DFT results

With r²SCAN+rVV10, we obtain for F8 Ge1 Hf1 (space group Pmma) a calculated Eg of 6.16 eV. Calculations on B3 Lu1 O6 (space group Ibam) with DD-r²SCANH with spin-orbit coupling yield a calculated Eg of 8.75 eV. With GW (G0W0 from HSE06), we obtain for In6As10O23 (space group Cm) (start: HSE06) a calculated Eg of 3.20 eV. With r²SCAN+U, we obtain for Cu3 O5 Sr2 (space group Cmmm) a calculated Eg of 1.19 eV. Calculations on Fe3GaO4F4 (space group Pm) with r²SCAN+U yield a calculated Eg of 2.53 eV. Calculations on O5 V1 Zn3 (space group Cmcm) with r²SCAN+U yield a calculated Eg of 0.00 eV. With r2SCAN, we obtain for Sc4Ni2In3Si (space group I4/mmm) a calculated Eg of 0.00 eV. Calculations on Fe3 Ga1 Ir2 O9 (space group P6₃/mcm) with HSE06 yield a calculated Eg of 1.14 eV. Calculations on Bi2 Cu1 In1 O6 (space group P1̄) with r²SCAN+rVV10 yield a calculated Eg of 0.39 eV. Calculations on Nb7Ge3 (space group P63mc) with r2SCAN yield a calculated Eg of 0.00 eV. Calculations on Rh1 S4 V1 (space group P4₁) with HSE06+D3 yield a calculated Eg of 1.42 eV. Calculations on O6 Ru2 S1 (space group P1) with r²SCAN+rVV10 yield a calculated Eg of 0.00 eV. Calculations on Ge1 O3 V1 (space group R3̄) with r²SCAN+U yield a calculated Eg of 1.69 eV. With HSE06, we obtain for NiO (nickel(II) oxide) (space group P6₃/mmc) a calculated Eg of 4.37 eV. In the lab, NiO (Fm-3m) shows a band gap of 4.2 eV (probably optical gap). With r2SCAN, we obtain for Be3 Mo4 N8 Zn1 (space group Pm) a calculated Eg of 0.93 eV. Calculations on Au1 F3 Zn1 (space group P31m) with r2SCAN yield a calculated Eg of 0.90 eV. Calculations on Al2 S4 Ti1 (space group P4₁22) with r²SCAN+rVV10 yield a calculated Eg of 0.29 eV. With HSE06, we obtain for Cd3 In2 S6 (space group R3) a calculated Eg of 2.28 eV. Calculations on F7 Ni1 Zr1 (space group P2₁/c) with r²SCAN+U+rVV10 yield a calculated Eg of 1.43 eV. With r2SCAN, we obtain for B1 Ni1 Te3 (space group P1̄) a calculated Eg of 0.00 eV. With HSE06 with spin-orbit coupling, we obtain for rock-salt CdTe (space group Fm-3m) a calculated Eg of 0.00 eV. In the lab, CdTe (phase not stated) shows a band gap of 1.5 eV (rounded value). Calculations on Bi3 S3 Sb5 Se7 Te2 (space group P2₁/m) with HSE06 yield a calculated Eg of 0.71 eV. Calculations on Tl2ZnSnTe4 (space group I-42m) with G0W0 with spin-orbit coupling yield a calculated Eg of 0.92 eV. Calculations on Os3 Si2 Ta1 Zr3 (space group P6̄2m) with r2SCAN yield a calculated Eg of 0.00 eV.